DFT results

crystal  space group  theory  remark  highest Γ-point phonon frequency [cm-1]
rhombohedral CsTaWO6  R3m  r²SCAN  without LO-TO splitting  928